Computed values

Ni2Pd in P63/mmc, no. 194, at a pressure of 2.5 GPa; PET-OMat-S (machine-learned potential); volume 13 Å³/atom
GeSi2 in C2/c, no. 15, -3.6% (001) biaxial strain; PBEsol (remark: doubtful: the gap is so narrow that the bands may be crossed or inverted); calculated smallest direct gap 0.825 eV
PbCaTi2O6 in I-42m, on the lattice of PbCaHf2O6; SCAN (remark: doubtful); mean electron effective mass 0.89 m_e
Ta3As5 in Pmmm, no. 47; PET-OMat-S (machine-learned potential); formation energy -0.1 eV/atom
cubic K2SnBr6 in Fm-3m, on the lattice of K2SeBr6; PBEsol; mean electron effective mass 0.25 m_e
cubic Sn3Y; optB88-vdW; lowest optical phonon at the zone centre (negative if imaginary) 66.26 cm⁻¹
Fe2CrHf in P4/mmm, no. 123, -1.2% [001] uniaxial strain; PBEsol; mean transverse strain 0.384 %
NaLuSSe in I41md, no. 109; PBE; mean electron effective mass 0.37 m_e
Hf2ZrNbO8 in Pmm2, +1% biaxial strain in the (001) plane; PBE (remark: doubtful: the average over energy may be far from the value at the Fermi level itself, and can even change the other way); density of states within about 0.4 eV of the Fermi level 0.256 states/eV per atom
NiCo7 in Pmm2, no. 25, -0.75% (001) biaxial strain; PBEsol; volume 10 Å³/atom
AlGaIn2P2As2 in Pm, no. 6, 46% unlike-species pairs, Pm ordering; LDA (remark: doubtful: it includes the strain energy of another functional's geometry); energy relative to the Pm order with 62% unlike pairs 17.36 meV/atom
Bi7AsTe4 in P3m1, no. 156; GFN1-xTB (tight binding); volume 30 Å³/atom
Ca2ScNbO6 in P4/mmm, at 3 GPa; PBE; calculated smallest direct gap 1.421 eV
CdTe5 in Pmna; r2SCAN; density of states within about 0.4 eV of the Fermi level 0.481 states/eV per atom
Ag2CoSn in F-43m; PBEsol; net magnetic moment 0.2 μB/atom
S in P3121, no. 152; GW (G0W0@LDA); calculated smallest direct gap 3.233 eV
cubic PbTiO3 in Pm-3m, started as Pmmm; r2SCAN; calculated band gap 2.0 eV
Mn2MgF8 in I422, no. 97; PBE+U; volume 12 Å³/atom
RbBH8O7 in P-1, no. 2; PBE+D3(BJ); density 2.136 g/cm³; mean distance to the nearest neighbour 1.188 Å; lattice constant a 6.829 Å; lattice constant b 7.393 Å; lattice constant c 7.851 Å; mean distance from the Rb site to its first shell of neighbours 2.924 Å
SnSi3C2Ge2 in P3m1, no. 156; r2SCAN (remark: without LO-TO splitting); highest zone-center phonon frequency 729 cm-1
VWF6Cl2 in Fm-3m, no. 225; PET-OMat-S (machine-learned potential); lowest optical phonon at the zone centre (negative if imaginary) 41.74 cm⁻¹
HfBa2O4 in I4/mmm, no. 139; PBEsol; lowest optical phonon at the zone centre (negative if imaginary) 88.04 cm⁻¹
NbTaLi2O6 in R3, no. 146, -0.75% [0001] uniaxial strain; PET-MAD-S 1.6 (machine-learned potential); volume 10 Å³/atom
Sn4Pt in Ccce, no. 68; r2SCAN; density of states within about 0.2 eV of the Fermi level 0.285 states/eV per atom
TiHfS4 in P-3m1, no. 164; GW (G0W0@PBE); calculated band gap 1.2 eV
AgLaSb2 in P4/nmm, no. 129, -2.4% (100) biaxial strain; r2SCAN; mean in-plane stress, positive in tension -2.966 GPa
wurtzite InN in P63mc, -1.5% uniaxial strain along [0001], other dimensions held; LDA (remark: doubtful: the gap is so narrow that the bands may be crossed or inverted); calculated band gap 0.0 eV; vs observed: unstrained InN (wurtzite, P63mc): band gap = 0.69 eV (298 K)
In3AsSb2 in P3m1, no. 156; PET-OMAD-S (machine-learned potential); bulk modulus 45 GPa
PdFe in P63/mmc, no. 194, +3.6% [1-100]/[0001] shear strain; MEAM (force field); energy relative to the unstrained cell 1.547 meV/atom; shear stress 1.006 GPa
BiSbSeTe2, sheet, +3.2% uniaxial strain in its plane, at right angles to a shortest lattice vector; RPBE+D3 (remark: doubtful); ionization energy 5.2 eV
Fe2P-type Pd2Ge; PBEsol; lattice constant a 6.702 Å; lattice constant c 3.406 Å; density 10.73 g/cm³; mean distance to the nearest neighbour 2.521 Å; shortest distance from Ge to its first shell of neighbours 2.471 Å; longest distance from Ge to its first shell of neighbours 2.680 Å; vs observed: a = 6.712, c = 3.408 Å (Fe2P type), density = 10.69 g/cm³ (Fe2P type, X-ray density)
Zn5Mg3O8 in Pm, no. 6, -1% [001] uniaxial strain; r2SCAN; mean electron effective mass 0.28 m_e